{"compound": "KNaNb2O6", "space_group": "Pmma", "system": "superlattice period 2 + 2", "method": "HSE06", "average distance d_avg from Na to the 12 nearest atoms [Å]": 2.782}